delafossite CuGaO2 (R-3m, no. 166); r2SCAN; cell length a 2.966 angstrom; c-axis lattice parameter 17.15 angstrom; calculated density 6.302 g/cm^3; ⟨dNN⟩ 1.884 angstrom; shortest bond length from Cu to its first coordination sphere 1.850 angstrom; maximum first-shell bond length around copper 1.850 angstrom; vs expt.: a = 2.977, c = 17.171 Å (delafossite), density 6.034 g/cm³ (X-ray)
ordered Sc0.75Al0.25N (R-3m, no. 166); PBEsol; atomic volume 10.4 Å3/atom
Mg4P6SSb12 (I-43m, no. 217); PBEsol; ΔHf 0.20 eV per atom
Au2In5Sr (C2/m, no. 12); HSE06; atomic volume 24.9 Å3/atom
NaSbSe2 (R-3m, no. 166), on the lattice of NaGdSe2; r2SCAN; lowest ω_opt(Γ) (< 0 if imaginary) 33.24 1/cm
HfO2 (Pca21), -3% uniaxial strain along [010], other dimensions held; HSE06; calculated band gap 6.12 eV; vs expt.: unstrained HfO2 (phase not stated): band gap 5.65 eV (indirect)
CRu2YZn2 (P4/mmm, no. 123); WC; electronic DOS in a window of about ±0.2 eV centered on the Fermi energy 0.468 states/eV per atom
YPdGa6 (P4/mmm); PBEsol; lowest ω_opt(Γ) (< 0 if imaginary) 31.95 1/cm
Ba2H6Ru (Fm-3m, no. 225); PBEsol; atomic volume 13.9 Å3/atom
ordered Hg0.25Zn0.75O (P-4m2, no. 115); revTPSS; ΔHf -1.04 eV per atom
ZrPtPdAu (Pmmm); LDA; ΔHf -0.66 eV per atom
Al3BiInP3 (P3m1, no. 156), at 1.5 GPa; r2SCAN; relative volume change -2.080 %
Al2In3P4Sb (R3m); LDA; atomic volume 24.4 Å3/atom
TiZnNi6 (Cmmm); SevenNet-0 (machine-learned potential) (remark: without LO-TO splitting); highest phonon wavenumber at q = 0 (without LO–TO splitting) 283 1/cm
PtTe5 (P2/m, no. 10); r2SCAN; electronic DOS in a window of about ±0.2 eV centered on the Fermi energy 0.232 states/eV per atom
BiLaO4 (I41/a, no. 88); r2SCAN; electron effective mass m* 0.48 m₀
Cl4Cs2RbTl (I4/mmm, no. 139); PBEsol; lowest ω_opt(Γ) (< 0 if imaginary) -52.92 1/cm
AgNbRu (P63/mmc, no. 194); r2SCAN; electronic DOS in a window of about ±0.2 eV centered on the Fermi energy 1.114 states/eV per atom
Lu2MgO6Sn (R-3, no. 148), on the lattice of MgLa2SnO6; r²SCAN+D3(BJ); static dielectric constant κ 15.4
F6O2PSb (P-1, no. 2); HSE06+D3(BJ); electron effective mass m* 0.94 m₀
NaO2Sc (R-3m, no. 166), at 12 GPa; HSE06; atomic volume 14.7 Å3/atom
Ag2AsO8PSr2 (Amm2, no. 38), -2% uniaxial strain along [010]; r2SCAN; maximum first-shell bond length around silver 2.546 angstrom; ⟨ε⊥⟩ 0.618 %
CdO6TeTi (P312, no. 149); MS0; electron effective mass m* 0.44 m₀
quaternary Heusler AlCoFeTi; HSE06; calculated minimum direct band gap 1.423 eV
HfI6Li2 (P-31m, no. 162); PET-OMAD-S+D3(BJ) (machine-learned potential); ΔHf -1.40 eV per atom
Sc3RuAg2 (P4/mmm); rev-vdW-DF2; electronic DOS in a window of about ±0.2 eV centered on the Fermi energy 0.699 states/eV per atom
AlN6Y5 (Cmmm, no. 65); PET-OMat-S (machine-learned potential); ΔHf -1.54 eV per atom
AlGaSe4Sr (P4/nbm, no. 125); r²SCAN+D3(BJ) (remark: without LO-TO splitting); highest phonon wavenumber at q = 0 (without LO–TO splitting) 407 1/cm
C5Si2Ta2Ti (P3m1, no. 156); HSE06; ΔHf -0.13 eV per atom
scheelite-type O4VY (I41/a, no. 88); HSE06+BSE; binding energy E_bind of the lowest momentum-direct exciton 1.271 eV; E_opt (first bright exciton) 3.525 eV; refractive index at 589 nm including excitonic effects 2.213; vs expt.: O4VY (tetragonal, I41/amd): refractive index 2.1 (single crystal, average index)
AuPdSb2 (P-3m1, no. 164); SevenNet-l3i5 (machine-learned potential); modulus of rigidity (Hill average) 12.62 GPa; E_Hill 36.17 GPa; c11 110.9 GPa; c12 85.77 GPa; c13 75.64 GPa; c33 114.4 GPa
InAlS3 (R3c), -1.5% uniaxial strain along [0001]; PET-OMat-S (machine-learned potential); lattice thermal conductivity at 300 K, averaged over x, y and z 3.059 W/m-K; phonon thermal conductivity perpendicular to the c-axis at 300 K 2.728 W/m-K; c-axis lattice thermal conductivity at 300 K 3.720 W/m-K; average lattice thermal conductivity of the isotopically pure crystal at 300 K 3.064 W/m-K